hexagonal PtHfSi (#189) by DFT-PBEsol → shear modulus (Hill average) 91.39 GPa, Young's modulus (Hill average) 238.8 GPa, energy relative to the Pnma structure 59.14 meV/atom, Poisson's ratio (Hill average) 0.306, longitudinal speed of sound in a polycrystal 4.827 km/s, transverse speed of sound in a polycrystal 2.551 km/s
BaSrAg2P2 (P-3m1) by PBEsol+SOC → shear modulus (Hill average) 37.89 GPa, Young's modulus (Hill average) 94.30 GPa, elastic constant C11 135.9 GPa, elastic constant C12 43.43 GPa, elastic constant C13 34.80 GPa, elastic constant C33 77.97 GPa
orthorhombic AuYC2 (#38) by MACE-MPA-0 (machine-learned potential) → shear modulus (Hill average) 41.17 GPa, Young's modulus (Hill average) 109.7 GPa, Poisson's ratio (Hill average) 0.332, longitudinal speed of sound in a polycrystal 4.309 km/s, transverse speed of sound in a polycrystal 2.160 km/s, elastic Debye temperature 295.3 K
rhombohedral Al3Ga4NP6 (#160) by PET-MAD-S 1.6 (machine-learned potential) → shear modulus (Hill average) 47.92 GPa, Young's modulus (Hill average) 121.8 GPa, elastic constant C11 152.8 GPa, elastic constant C12 63.98 GPa, elastic constant C13 43.72 GPa, elastic constant C33 191.1 GPa
tetragonal BiCuOTe (bismuth copper oxytelluride) (#129) by DFT-r2SCAN → shear modulus (Hill average) 26.68 GPa, Young's modulus (Hill average) 71.62 GPa, elastic constant C11 137.2 GPa, elastic constant C12 52.91 GPa, elastic constant C13 52.63 GPa, elastic constant C33 98.64 GPa
orthorhombic CdAuCsSe2 (#67) by PET-OMAD-S (machine-learned potential) → shear modulus (Hill average) 6.45 GPa, Young's modulus (Hill average) 17.37 GPa, Poisson's ratio (Hill average) 0.346, longitudinal speed of sound in a polycrystal 2.024 km/s, transverse speed of sound in a polycrystal 0.983 km/s, elastic Debye temperature 106.0 K
tetragonal CuAgAuPd (#119) by PET-OMat-S (machine-learned potential) → shear modulus (Hill average) 33.61 GPa, Young's modulus (Hill average) 92.79 GPa, elastic constant C11 149.9 GPa, elastic constant C12 120.9 GPa, elastic constant C13 116.4 GPa, elastic constant C33 156.1 GPa
rhombohedral Zn5S2SeTe2 (#160) by MACE-MPA-0+D3(BJ) (machine-learned potential) → shear modulus (Hill average) 20.75 GPa, Young's modulus (Hill average) 55.54 GPa, elastic constant C11 84.11 GPa, elastic constant C12 44.54 GPa, elastic constant C13 36.09 GPa, elastic constant C33 115.7 GPa
monoclinic Hg2Mg2S2SeTe (#8) by SG4 → shear modulus (Hill average) 13.29 GPa, Young's modulus (Hill average) 36.47 GPa, highest zone-centre vibration of the computed cell 338.5 cm⁻¹, energy of mixing from Hg4S2SeTe and Mg4S2SeTe in the Cm structure 17.42 meV/atom, Poisson's ratio (Hill average) 0.372, longitudinal speed of sound in a polycrystal 3.433 km/s
cubic TaAlSrBaO6 (#216) by PET-OMat-S (machine-learned potential) → shear modulus (Hill average) 97.61 GPa, Young's modulus (Hill average) 244.4 GPa, highest zone-centre vibration of the computed cell 786.8 cm⁻¹, Poisson's ratio (Hill average) 0.252, longitudinal speed of sound in a polycrystal 6.503 km/s, transverse speed of sound in a polycrystal 3.745 km/s
orthorhombic RhRu2ScB2 (#65) by PET-OMat-S (machine-learned potential) → shear modulus (Hill average) 108.4 GPa, Young's modulus (Hill average) 279.3 GPa, Poisson's ratio (Hill average) 0.289, longitudinal speed of sound in a polycrystal 6.726 km/s, transverse speed of sound in a polycrystal 3.665 km/s, elastic Debye temperature 521.0 K
cubic AuCaSrAs (#216) by MACE-MPA-0 (machine-learned potential) → shear modulus (Hill average) 18.07 GPa, Young's modulus (Hill average) 47.07 GPa, elastic constant C11 87.36 GPa, elastic constant C12 15.83 GPa, elastic constant C44 11.01 GPa, Poisson's ratio (Hill average) 0.302
rhombohedral Na5H4F (#166) by PET-MAD-S 1.6 (machine-learned potential) → shear modulus (Hill average) 23.38 GPa, Young's modulus (Hill average) 53.20 GPa, elastic constant C11 56.15 GPa, elastic constant C12 8.45 GPa, elastic constant C13 8.70 GPa, elastic constant C33 56.21 GPa
hexagonal Zn2Ca2SiGe (#187) by DFT-HSE06 → shear modulus (Hill average) 45.11 GPa, Young's modulus (Hill average) 106.2 GPa, elastic constant C11 154.6 GPa, elastic constant C12 31.30 GPa, elastic constant C13 25.02 GPa, elastic constant C33 64.81 GPa
Ti6TaSiC4 (P-6m2) by PET-MAD-S 1.6 (machine-learned potential) → shear modulus (Hill average) 80.87 GPa, Young's modulus (Hill average) 210.2 GPa, elastic constant C11 304.6 GPa, elastic constant C12 130.6 GPa, elastic constant C13 95.11 GPa, elastic constant C33 324.3 GPa
half-Heusler MgCuSb (F-43m) by PET-OMAD-S (machine-learned potential) → shear modulus (Hill average) 36.74 GPa, Young's modulus (Hill average) 93.47 GPa, elastic constant C11 104.9 GPa, elastic constant C12 50.00 GPa, elastic constant C44 44.66 GPa, highest zone-centre vibration of the computed cell 235.0 cm⁻¹